formula, symmetry, system, theory, remark, result
Ta5ZrHf4Si6, "P3, #143", +3.6% (0001) biaxial strain, GGA-PBE, -, average DOS within approximately ±0.4 eV of the Fermi level 0.631 states/eV per atom
Ti3AlN4, R-3m, -, r²SCAN, -, single-crystal elastic constant C33 566.6 GPa; single-crystal elastic constant C44 197.5 GPa; ν (Hill average) 0.218; polycrystalline longitudinal sound velocity 10.40 km s⁻¹; polycrystalline transverse sound velocity 6.250 km s⁻¹; Debye temperature ΘD from the average sound velocity 981.7 K
pre-perovskite TiPbO3, -, -, GGA-PBEsol, -, "calculated direct gap Eg,dir 2.243 eV"
Sb2Te3, -, nanosheet, HSEsol, -, electron affinity (EA) 4.41 eV
VTi3O8, "C2/m, #12", -, GGA-PBEsol, doubtful, average DOS within approximately ±0.4 eV of the Fermi level 0.279 states/eV per atom; spin polarization near EF 87.51 %
Fe3SnGe2, "P-6m2, #187", spin-restricted, LDA, doubtful, average DOS within approximately ±0.4 eV of the Fermi level 1.660 states/eV per atom
8H-ZnS, -, -2% (0001) biaxial strain, Stillinger-Weber (force field), -, energy relative to the unstrained structure 6.538 meV atom⁻¹; mean biaxial stress (tension positive) -3.067 GPa
SrAl2SnO6, I-42m, -, HSE, -, "calculated direct gap Eg,dir 2.345 eV"
Ni6TaHf, "P-6m2, #187", -, GGA-PBE, -, average DOS within approximately ±0.2 eV of the Fermi level 0.471 states/eV per atom
BiNbK2O6, "Fm-3m, #225", -, HSE06@PBE, -, "calculated direct gap Eg,dir 2.199 eV"
W3GeSi5, "Cm, #8", +3% uniaxial deformation along [010], r²SCAN, doubtful, average DOS within approximately ±0.2 eV of the Fermi level 0.083 states/eV per atom
CoRu3, "P-6m2, #187", -, GGA-PBEsol, -, mean atomic volume 12.7 A^3/atom